Calculated properties

* orthorhombic TaFeP (space group No. 62): r²SCAN compression modulus 285 GPa
* monoclinic Sr<sub>2</sub>Al<sub>2</sub>SiO<sub>7</sub> (space group No. 4): r²SCAN+rVV10 compression modulus 108 GPa
* rhombohedral Rh<sub>3</sub>Se<sub>8</sub> (space group No. 148): r²SCAN+rVV10 compression modulus 90 GPa
* monoclinic La<sub>4</sub>MgMo<sub>2</sub>O<sub>12</sub> (space group No. 12): r²SCAN+U compression modulus 121 GPa
* tetragonal Ru<sub>2</sub>Sn<sub>3</sub> (space group No. 121): r²SCAN compression modulus 106 GPa
* monoclinic In<sub>7</sub>Ga<sub>8</sub>Al<sub>16</sub>MoO<sub>48</sub> (space group No. 5): r²SCAN compression modulus 126 GPa
* ZnIn2GeN4 (space group I-42m): r²SCAN compression modulus 159 GPa
* tetragonal Cu<sub>3</sub>Te<sub>2</sub> (space group No. 99): r²SCAN compression modulus 65 GPa
* pyrite-type MgTe2 (space group Pa-3): r²SCAN+rVV10 compression modulus 44 GPa
* cubic KPb<sub>15</sub>Se<sub>16</sub> (space group No. 229): r²SCAN+rVV10 compression modulus 53 GPa
* tetragonal Sc<sub>2</sub>Pt<sub>9</sub>Sb (space group No. 123): r²SCAN+rVV10 compression modulus 226 GPa
* tetragonal Ta<sub>5</sub>W<sub>4</sub> (space group No. 139): r²SCAN compression modulus 245 GPa